Simulation summary

| formula | symmetry | case | method | electronic density of states near the Fermi level (within about 0.2 eV) [states/eV per atom] |
|---|---|---|---|---|
| Hf2TiS2Se4 | No. 156 | -4.5% (0001) biaxial strain | HSE06+D3(BJ) | 0.094 |